Simulation summary

tetragonal PtFeCaSi₂ (space group I-4m2, No. 119) was studied in optB86b-vdW, where its cell volume per atom equals 16.1 Å^3/atom.
Within r2SCAN meta-GGA, orthorhombic MoV₅ (space group Cmmm, No. 65) is found to have a lattice parameter a of 4.246 angstrom, a cell length b of 12.81 angstrom, a lattice parameter c of 3.007 angstrom, a theoretical density of 7.123 g/cm^3 and a nearest-neighbor distance averaged over all atoms of 2.564 angstrom.
cubic Hf₃CuN₄ (space group Pm-3m, No. 221) was studied in DFT (PBEsol), where its electronic DOS in a window of about ±0.2 eV centered on the Fermi energy equals 0.287 states/eV per atom, its Voigt–Reuss–Hill shear modulus equals 154.6 GPa, its E_VRH equals 390.8 GPa, its elastic stiffness constant C11 equals 541.9 GPa, its elastic stiffness constant C12 equals 142.9 GPa and its elastic stiffness constant C44 equals 130.2 GPa.
tetragonal InNdO (space group P4/nmm, No. 129) was studied in DFT (PBEsol), where its lattice parameter a equals 3.984 angstrom, its lattice parameter c equals 8.162 angstrom, its theoretical density equals 7.050 g/cm^3, its nearest-neighbor distance averaged over all atoms equals 2.557 angstrom and its mean Nd–neighbor distance (4 nearest neighbors) equals 2.282 angstrom.
Within HISS, orthorhombic PtNb₂Si₂ (space group Immm, No. 71) (remark: without LO-TO splitting) is found to have a highest-frequency Γ mode without LO–TO splitting of 530 cm⁻¹.
Within v2-sregTM, monoclinic RuWN (space group C2/m, No. 12) is found to have an electronic DOS in a window of about ±0.2 eV centered on the Fermi energy of 0.572 states/eV per atom.
Within PET-OMAD-S (machine-learned potential), tetragonal ordered Sn₀.₅Si₀.₅S₂ (space group I-4, No. 82) (remark: without LO-TO splitting) is found to have a highest-frequency Γ mode without LO–TO splitting of 523 cm⁻¹.
tetragonal CdAuAgGeTe₄ (space group I-4, No. 82) was studied in GAM, where its enthalpy of formation equals -0.15 eV/atom.